| Compound | Symmetry | Functional | Energy of formation [eV/atom] |
|---|---|---|---|
| In2SiSe3 | P-1 | r2SCAN+rVV10 | -0.4 |
| Hf4Fe3Al16 | P4/mmm | r2SCAN | -0.3 |
| Tl3WI2Br6 | P-1 | r2SCAN+U+rVV10 | -0.6 |
| scandium tantalum niobium carbide ScTa2NbC4 | P2/m | r2SCAN | -0.8 |
| Sr-Sn-Bi compound Sr2Sn2Bi | Cmmm | r2SCAN+rVV10 | -0.7 |
| PbZnIn2Br6 | R-3 | r2SCAN+rVV10 | -0.8 |
| Hf3Rh4As4 | Pm | r2SCAN | -0.9 |
| C12H8BrFO | Cc | r2SCAN+rVV10 | -0.1 |
| SrRhGeSi2 | I4mm | r2SCAN | -0.6 |
| bismuth magnesium selenide Bi2MgSe4 | Fd-3m | r2SCAN+rVV10 | -0.7 |
| CsPdP4O12 | P21 | r2SCAN | -2.1 |
| Ba5Sr5Mg2 | C2/m | r2SCAN | 0.0 |
| barium scandium plutonium oxide Ba3ScPu2O9 | P-3m1 | r2SCAN | -3.3 |
| Sc3PdPt2 | P4/mmm | r2SCAN | -1.2 |
| Ba4RhAuZn2 | P-6m2 | r2SCAN+rVV10 | -0.4 |
| Tl3USe3 | P21/m | r2SCAN+rVV10 | -0.9 |